Computed values

formula, symmetry, theory, formation energy [eV per atom], measured
Mg2 Pd3 Ti1, "P4/mmm, tetragonal", DFT-r2SCAN, -0.65, -
Mn, I4/mmm, DFT-r2SCAN, 0.00, "Mn (β, P4332): formation enthalpy = 2 kJ/mol (298 K)"
Au1 F2 Rb1, "P6₃/mmc, hexagonal", DFT-r2SCAN, -1.83, -
Ir2 Ta3 Ti3, "R32, rhombohedral", DFT-r2SCAN, -0.59, -